Calculated properties

[r²SCAN] In5CoLa (space group P4/mmm), palladium incorporated on the cobalt sublattice (Pd_Co), 1/4 substitution: average DOS within approximately ±0.4 eV of the Fermi level = 0.439 states/eV per atom